Computed values

Compound	Functional	Remark	Result
amorphous Si51B39P10 oxide	r²SCAN+rVV10	a learned potential made the glass	average BEC of B 2.26 e; average BEC of O -1.55 e; average BEC of P 3.49 e; average BEC of Si 3.28 e
melt-quenched amorphous In₀.₇₅Sn₀.₁₅Ga₀.₁O₁.₅₇₅	r²SCAN+rVV10	a learned potential made the glass	average BEC of Ga 3.01 e; average BEC of In 3.29 e; average BEC of O -2.14 e; average BEC of Sn 4.01 e
melt-quenched amorphous Se₇₄As₂₆	r²SCAN+rVV10	a learned potential made the glass	average BEC of As 1.71 e; average BEC of Se -0.60 e
melt-quenched amorphous Si₀.₆₁Ca₀.₁₅Mg₀.₁₃B₀.₁₁O₀.₇₅N₀.₆₁	r²SCAN+rVV10	a learned potential made the glass	average BEC of B 1.87 e; average BEC of Ca 2.41 e; average BEC of Mg 2.05 e; average BEC of N -2.17 e; average BEC of O -1.87 e; average BEC of Si 3.11 e